Computed values

Formula & Space group & Functional & Average LO phonon energy [meV] \\
\hline
Cu$_2$InBSe$_4$ & I$\bar{4}$, no. 82 & r²SCAN & 26 \\
ordered Cd$_{0.125}$Zn$_{0.875}$Se & F$\bar{4}$3m, no. 216 & r²SCAN & 30 \\